{"compound": "Zr5C3N2", "space_group": "C2/m, no. 12", "system": "Nb_Zr (site 3 of 3), sublattice concentration 1/15", "method": "HSE06", "substitution energy [eV]": 1.3}
{"compound": "Ti4SnSiN2", "space_group": "P-6m2", "system": "P substituting for N, 1 in 8", "method": "PBEsol", "substitution energy [eV]": 2.9}
{"compound": "A15 PdTi3", "system": "Cd_Pd, sublattice concentration 1/8", "method": "PBEsol", "substitution energy [eV]": 1.4}
{"compound": "MnFe3Si4", "space_group": "R3", "system": "Mo substituting for Fe, 1 in 12", "method": "BEEF-vdW", "remark": "doubtful: it includes the strain energy of another functional's geometry", "substitution energy [eV]": 0.9}
{"compound": "Rh5ZrSi", "space_group": "P4/mmm, no. 123", "system": "Fe_Rh (11-fold site), sublattice concentration 1/20", "method": "r2SCAN+rVV10", "remark": "doubtful: it includes the strain energy of another functional's geometry", "substitution energy [eV]": 0.6}
{"compound": "In2Rh", "space_group": "P4/mmm, no. 123", "system": "Ru_Rh, sublattice concentration 1/8", "method": "r2SCAN", "substitution energy [eV]": 0.7}
{"compound": "Rh6YbP4", "space_group": "P3, no. 143", "system": "Se_P (9-fold site), sublattice concentration 1/12", "method": "r2SCAN", "substitution energy [eV]": 2.1}
{"compound": "YInSe3", "space_group": "P3m1", "system": "Te substituting for Se (next to 1 In), 1 in 27", "method": "MACE-MPA-0+D3(BJ) (machine-learned potential)", "substitution energy [eV]": 0.9}
{"compound": "Al5In", "space_group": "P4/mmm, no. 123", "system": "Ge_Al (site 1 of 3), sublattice concentration 1/20", "method": "r2SCAN", "substitution energy [eV]": 0.5}
{"compound": "Au6CuInSn8", "space_group": "P-3m1", "system": "Bi substituting for Sn (site 2 of 4), 1 in 24", "method": "PBEsol", "substitution energy [eV]": 0.4}
{"compound": "CsCl-type RuSi", "space_group": "Pm-3m", "system": "Rh substituting for Si, 1 in 16", "method": "HSE06", "substitution energy [eV]": 2.2}
{"compound": "Al2ZnBa2", "space_group": "C2/m, no. 12", "system": "Hg_Zn, sublattice concentration 1/7", "method": "PBEsol", "substitution energy [eV]": -0.5}
{"compound": "Cu4Ag5", "space_group": "R3, no. 146", "system": "Li_Ag (site 1 of 3), sublattice concentration 1/20", "method": "r2SCAN+SOC", "remark": "doubtful: it includes the strain energy of another functional's geometry", "substitution energy [eV]": -0.4}
{"compound": "CuAu-ordered copper indium sulfide", "space_group": "P-4m2, no. 115", "system": "Ge_In, sublattice concentration 1/8", "method": "SevenNet-0 (machine-learned potential)", "substitution energy [eV]": 1.1}
{"compound": "Pd12Ca", "space_group": "P6/mmm, no. 191", "system": "Ni_Pd (10-fold site), sublattice concentration 1/36", "method": "GAM", "remark": "doubtful: it includes the strain energy of another functional's geometry", "substitution energy [eV]": -0.1}
{"compound": "ScNaRb2Br6", "space_group": "I4/m, no. 87", "system": "I_Br (2-fold site), sublattice concentration 1/30", "method": "MS0", "remark": "doubtful: it includes the strain energy of another functional's geometry", "substitution energy [eV]": 0.7}
{"compound": "GaZnIr2", "space_group": "Fm-3m, no. 225", "system": "Ge_Ga, sublattice concentration 1/8", "method": "AM05", "remark": "doubtful: it includes the strain energy of another functional's geometry", "substitution energy [eV]": 0.1}
{"compound": "stannite MnCu2GeSe4", "system": "Co_Cu, sublattice concentration 1/8", "method": "PBEsol", "substitution energy [eV]": 1.0}
{"compound": "AgPt3Sr2Ge4", "space_group": "C222, no. 21", "system": "Al_Ge (site 3 of 3), sublattice concentration 1/12", "method": "r2SCAN", "substitution energy [eV]": -0.2}
{"compound": "Mg3Y4Ir", "space_group": "P4/mmm", "system": "Ca substituting for Y (14-fold site), 1 in 16", "method": "HSE06", "substitution energy [eV]": 0.3}
{"compound": "β-MoSi2", "space_group": "P6222", "system": "Br substituting for Si, 1 in 18", "method": "rev-vdW-DF2", "remark": "doubtful: it includes the strain energy of another functional's geometry", "substitution energy [eV]": 4.6}
{"compound": "SbAsTe3", "space_group": "C2/m, no. 12", "system": "Pb_Sb, sublattice concentration 1/6", "method": "HSE06+D3(BJ)", "remark": "doubtful: it includes the strain energy of another functional's geometry", "substitution energy [eV]": -0.1}
{"compound": "MnCrAs", "space_group": "P4/nmm, no. 129", "system": "Mg_Mn, sublattice concentration 1/8", "method": "HSE06", "remark": "doubtful: it includes the strain energy of another functional's geometry", "substitution energy [eV]": -1.6}
{"compound": "LaIrNi2", "space_group": "R3m", "system": "Ag substituting for Ir, 1 in 8", "method": "PBEsol", "substitution energy [eV]": 0.9}